Calculated properties

## BaKSb (P6₃/mmc, hexagonal)
DFT-PBEsol results
G_VRH: 13.94 GPa
E_VRH: 34.98 GPa
stiffness matrix element C11: 50.61 GPa
stiffness matrix element C12: 28.87 GPa
stiffness matrix element C13: 8.74 GPa
stiffness matrix element C33: 33.05 GPa

## Na₂SiGeH₆ (Pm, monoclinic)
MACE-MPA-0+D3(BJ) (machine-learned potential) results
G_VRH: 9.49 GPa
E_VRH: 24.64 GPa
polycrystalline Poisson's ratio ν (Hill average): 0.298
isotropic aggregate VP: 4.115 km/s
transverse wave speed cT in a polycrystalline solid: 2.206 km/s
Debye temperature (elastic): 311.9 K

## sodalite-type magnesium oxide
DFT-r2SCAN results
G_VRH: 36.30 GPa
E_VRH: 97.64 GPa
stiffness matrix element C11: 202.8 GPa
stiffness matrix element C12: 55.93 GPa
stiffness matrix element C44: 21.70 GPa
observed: MgO (Fm-3m): Young's modulus 310 GPa (ceramic, typical value); MgO (periclase, Fm-3m): shear modulus 130.3 GPa (298 K)

## FeBa₂H₆ (Fm-3m, cubic)
PET-OMat-S (machine-learned potential) results
G_VRH: 21.61 GPa
E_VRH: 55.20 GPa
stiffness matrix element C11: 78.44 GPa
stiffness matrix element C12: 22.64 GPa
stiffness matrix element C44: 18.20 GPa
polycrystalline Poisson's ratio ν (Hill average): 0.277

## RuMoNb (P4/nmm, tetragonal)
SevenNet-l3i5 (machine-learned potential) results
G_VRH: 41.39 GPa
E_VRH: 116.8 GPa
stiffness matrix element C11: 251.8 GPa
stiffness matrix element C12: 211.4 GPa
stiffness matrix element C13: 194.9 GPa
stiffness matrix element C33: 277.2 GPa

## In₃AlO₆ (R3, rhombohedral)
DFT-PBEsol results
G_VRH: 76.80 GPa
E_VRH: 201.4 GPa
stiffness matrix element C11: 319.2 GPa
stiffness matrix element C12: 155.5 GPa
stiffness matrix element C13: 110.6 GPa

## Al₃PtLa₂ (R-3m, rhombohedral)
MACE-MPA-0 (machine-learned potential) results
G_VRH: 38.24 GPa
E_VRH: 98.14 GPa
stiffness matrix element C11: 122.3 GPa
stiffness matrix element C12: 48.23 GPa
stiffness matrix element C13: 54.36 GPa
stiffness matrix element C33: 120.9 GPa

## SnCdPb₂Te₄ (R-3m, rhombohedral)
PET-OMat-S (machine-learned potential) results
G_VRH: 12.53 GPa
E_VRH: 33.93 GPa
stiffness matrix element C11: 52.65 GPa
stiffness matrix element C12: 31.89 GPa
stiffness matrix element C13: 30.88 GPa
stiffness matrix element C33: 55.12 GPa